Calculated properties

crystal; symmetry; system; theory; hole effective mass mh* harmonically averaged over directions [mₑ]
In3GaAl2N6; Cm; -1.2% biaxial strain in the (001) plane; rev-vdW-DF2; 0.381